{"formula": "w-aluminum nitride", "case": "Va(Al)-Ca(Al) pair, total spin moment of 1 μB in the -1 charge state and 2 μB in the -2 charge state, with a metastable structure in the -2 charge state", "xc": "HISS", "remark": "the pair isn't bound at some charges; such barriers missed their lab check, and real ones can be far lower", "classical electron capture barrier at charge -1 from the configuration coordinate diagram [eV]": 0.07, "nonradiative electron capture barrier in the Marcus approximation, charge state -1 before capture [eV]": 0.06, "hole capture barrier from Marcus theory (initial charge state -2) [eV]": 2.14}
{"formula": "baddeleyite-type hafnium dioxide", "case": "Nᵢ-Ti(Hf) pair, μ_tot(q = 0) = 1 μB, μ_tot(q = -1) = 0 μB", "xc": "DFT-HSE06", "remark": "one charge is never the lowest (negative U); the host also self-traps holes; such barriers missed their lab check, and real ones can be far lower", "classical thermal barrier for hole capture from the 1D configuration-coordinate model, starting charge state -1 [eV]": 0.27, "hole capture barrier from Marcus theory (initial charge state -1) [eV]": 0.18}
{"formula": "tetragonal strontium titanium oxide", "sg": "I4/mcm, No. 140", "case": "Ir(Ti), μ_tot(q = +1) = 2 μB, μ_tot(q = 0) = 1 μB", "xc": "DFT-r2SCAN", "remark": "the carrier changes its orbital on the way; depends on the cell's size; may include a distortion of the host itself; from an extrapolated curve; such barriers missed their lab check, and real ones can be far lower", "classical electron capture barrier at charge +1 from the configuration coordinate diagram [eV]": 0.07, "classical thermal barrier for hole capture from the 1D configuration-coordinate model, starting charge state 0 [eV]": 0.05}
{"formula": "4H-silicon carbide", "sg": "P6₃mc, No. 186", "case": "Va(C)-F(C) pair, hexagonal and quasi-cubic C sites, net spin 0 μB at charge +1 and 1 μB at charge 0, metastable configuration at charge 0", "xc": "DFT-HSE06", "remark": "it has rearranged away from the named sites; from an extrapolated curve; such barriers missed their lab check, and real ones can be far lower", "classical electron capture barrier at charge +1 from the configuration coordinate diagram [eV]": 0.06}
{"formula": "β-Ga2O3", "sg": "C2/m", "case": "S on O's site, on the O site with 3 Ga neighbours at a mean 1.91 Å, net spin 1 μB at charge +3 and 0 μB at charge +2", "xc": "DFT-r2SCAN", "remark": "one charge is never the lowest (negative U); one charge would lose its carrier to a band; the host also self-traps holes; such barriers missed their lab check, and real ones can be far lower", "classical thermal barrier for hole capture from the 1D configuration-coordinate model, starting charge state +2 [eV]": 0.35}
{"formula": "β-silicon nitride", "sg": "P6₃/m, No. 176", "case": "P(Si)-Ge(Si) pair, μ_tot(q = -2) = 1 μB, μ_tot(q = -3) = 0 μB", "xc": "DFT-HSE06", "remark": "it has rearranged away from the named sites; one charge is never the lowest (negative U); the pair isn't bound at some charges; such barriers missed their lab check, and real ones can be far lower", "classical electron capture barrier at charge -2 from the configuration coordinate diagram [eV]": 0.01, "nonradiative electron capture barrier in the Marcus approximation, charge state -2 before capture [eV]": 0.01, "hole capture barrier from Marcus theory (initial charge state -3) [eV]": 2.09}
{"formula": "rutile titania", "sg": "P4₂/mnm, No. 136", "case": "Va(O), μ_tot(q = +1) = 1 μB, μ_tot(q = 0) = 2 μB", "xc": "DFT-HSE06", "remark": "depends on the cell's size; from an extrapolated curve; such barriers missed their lab check, and real ones can be far lower", "classical electron capture barrier at charge +1 from the configuration coordinate diagram [eV]": 0.12, "nonradiative electron capture barrier in the Marcus approximation, charge state +1 before capture [eV]": 0.12}
{"formula": "tetragonal rutile stannic oxide", "case": "Ir(Sn), μ_tot(q = +2) = 1 μB, μ_tot(q = +1) = 2 μB", "xc": "DD-r²SCAN", "remark": "such barriers missed their lab check, and real ones can be far lower", "classical electron capture barrier at charge +2 from the configuration coordinate diagram [eV]": 1.86, "nonradiative electron capture barrier in the Marcus approximation, charge state +2 before capture [eV]": 2.38, "classical thermal barrier for hole capture from the 1D configuration-coordinate model, starting charge state +1 [eV]": 0.01, "hole capture barrier from Marcus theory (initial charge state +1) [eV]": 0.01}
{"formula": "ordered Hf₀.₅Zr₀.₅O₂", "sg": "Pc, No. 7", "case": "S(O), at an O site coordinated by 2 Hf and 2 Zr (mean distance 2.19 Å), magnetic moment 1 μB in charge state +5 and 0 μB in charge state +4, metastable configuration in charge state +5", "xc": "DFT-r2SCAN", "remark": "it has rearranged away from the named sites; one charge is never the lowest (negative U); an unsure charge correction; one charge would lose its carrier to a band; a lower structure may be missing; the host also self-traps holes; such barriers missed their lab check, and real ones can be far lower", "classical thermal barrier for hole capture from the 1D configuration-coordinate model, starting charge state +4 [eV]": 0.50}
{"formula": "rhombohedral LaAlO3", "sg": "R-3c", "case": "Cr on Al's site, net spin 1 μB at charge +2 and 2 μB at charge +1", "xc": "DD-r²SCAN", "remark": "a lower electronic state was found; such barriers missed their lab check, and real ones can be far lower", "classical thermal barrier for hole capture from the 1D configuration-coordinate model, starting charge state +1 [eV]": 0.03, "hole capture barrier from Marcus theory (initial charge state +1) [eV]": 0.03}
{"formula": "hexagonal La2O3", "sg": "P-3m1", "case": "C on O's site, net spin 1 μB at charge +3 and 2 μB at charge +2, in a metastable form at charge +3", "xc": "DFT-HSE06", "remark": "one charge is never the lowest (negative U); from an extrapolated curve; such barriers missed their lab check, and real ones can be far lower", "classical electron capture barrier at charge +3 from the configuration coordinate diagram [eV]": 1.06}
{"formula": "wurtzite gallium(III) nitride", "case": "Va(N)-Mn(Ga) pair, μ_tot(q = +2) = 3 μB, μ_tot(q = +1) = 4 μB", "xc": "DFT-HSE06", "remark": "from an extrapolated curve; such barriers missed their lab check, and real ones can be far lower", "classical electron capture barrier at charge +2 from the configuration coordinate diagram [eV]": 1.07}
{"formula": "alpha-aluminium oxide", "case": "Au(Al), μ_tot(q = -1) = 1 μB, μ_tot(q = -2) = 0 μB", "xc": "HISS", "remark": "such barriers missed their lab check, and real ones can be far lower", "classical electron capture barrier at charge -1 from the configuration coordinate diagram [eV]": 1.31, "nonradiative electron capture barrier in the Marcus approximation, charge state -1 before capture [eV]": 1.21, "hole capture barrier from Marcus theory (initial charge state -2) [eV]": 1.30}
{"formula": "diamond cubic Si", "sg": "Fd-3m", "case": "Al on Si's site next to interstitial O, net spin 0 μB at charge +1 and 1 μB at charge 0", "xc": "DFT-r2SCAN", "remark": "one charge is never the lowest (negative U); one charge would lose its carrier to a band; one vibration describes it poorly; from an extrapolated curve; such barriers missed their lab check, and real ones can be far lower", "classical electron capture barrier at charge +1 from the configuration coordinate diagram [eV]": 0.01}
{"formula": "rock-salt magnesia", "case": "Tc(Mg), μ_tot(q = +1) = 2 μB, μ_tot(q = 0) = 1 μB", "xc": "DD-r²SCAN", "remark": "the carrier changes its orbital on the way; from an extrapolated curve; such barriers missed their lab check, and real ones can be far lower", "classical electron capture barrier at charge +1 from the configuration coordinate diagram [eV]": 0.88}
{"formula": "wurtzite zinc(II) oxide", "sg": "P6₃mc, No. 186", "case": "As(O), total spin moment of 0 μB in the +5 charge state and 1 μB in the +4 charge state, with a metastable structure in the +5 charge state", "xc": "HISS", "remark": "it has rearranged away from the named sites; one charge is never the lowest (negative U); the same atoms are lower as another defect; an unsure charge correction; one vibration describes it poorly; such barriers missed their lab check, and real ones can be far lower", "classical thermal barrier for hole capture from the 1D configuration-coordinate model, starting charge state +4 [eV]": 0.45}
{"formula": "cubic Sc2O3", "sg": "Ia-3", "case": "N on O's site, net spin 1 μB at charge +4 and 2 μB at charge +3, in a metastable form at charge +4", "xc": "DFT-HSE06", "remark": "may be a broken-symmetry spin state; one charge is never the lowest (negative U); an unsure charge correction; one charge would lose its carrier to a band; the carrier changes its orbital on the way; from an extrapolated curve; such barriers missed their lab check, and real ones can be far lower", "classical thermal barrier for hole capture from the 1D configuration-coordinate model, starting charge state +3 [eV]": 0.31}